We ran r²SCAN+rVV10 on one triplet O2 molecule in HfAl$_2$O$_5$ in non-crystalline form (at one cell's bottleneck, in a ring of 3 Al, 1 Hf and 4 O atoms, centred 1.84 Å from the nearest atom of the undisturbed glass, closest contact O to O 2.11 Å) (remark: a learned potential made the glass; bonds of the glass change; the search can miss sites where the gas takes an electron or reacts; for the intact gas, which may also react with the glass; the gas is partly an ion, which semilocal DFT favours; some of the gas's spin passes to the glass; another electronic state may be lower; a lower path may be missing) and found that its jump distance is 4.6 Å, its maximum net host-atom displacement Δr$_{max}$ for the jump is 0.8 Å, its E$_{TS}$ − E(shallower site) for that single hop at coarser settings is 1.76 eV and its energy barrier for that single jump from its lower-energy side at coarser settings is 2.12 eV.

We ran r²SCAN+rVV10 on one He atom in LaAlO$_3$ in non-crystalline form (at one cell's bottleneck, in a ring of 2 Al, 2 La and 4 O atoms, centred 1.79 Å from the nearest atom of the undisturbed glass, closest contact He to O 2.08 Å) (remark: a learned potential made the glass) and found that its jump distance is 6.0 Å, its maximum net host-atom displacement Δr$_{max}$ for the jump is 0.2 Å, its E$_{TS}$ − E(shallower site) for that single hop at coarser settings is 0.50 eV and its energy barrier for that single jump from its lower-energy side at coarser settings is 0.89 eV.